Simulation summary

The (100) surface of GeSi5 in Imm2 (7.8 Å film, hydrogen-capped) was studied in SCAN, where its valence band maximum below the vacuum level equals 4.93 eV.
A sheet of In2Al2Se3Te3 was studied in HSEsol (remark: doubtful), where its valence band maximum below the vacuum level equals 5.88 eV.
Within PBE+D3(BJ), a 2D sheet of Bi2O2ClBr in P21/m (1 layer) is found to have a valence band maximum below the vacuum level of 7.31 eV.
Within PBE0@PBE, the (10-10) surface of w-BN in P63mc (8.8 Å film) is found to have a valence band maximum below the vacuum level of 7.57 eV.